Formula, Space group, Case, Method, Conduction-band effective mass [m_e]
CdTeMoO₆, #113, "freestanding sheet, 1-layer slab", r²SCAN+D3(BJ), 1.06